| Crystal | Space group | Method | Remark | Energy of mixing from La2Zr2O7 and Y2Zr2O7 in the Fd-3m structure [meV/atom] |
|---|---|---|---|---|
| La3YZr4O14 | R-3m | r²SCAN | doubtful: the cell and its end members may not have kept one structure | 2.322 |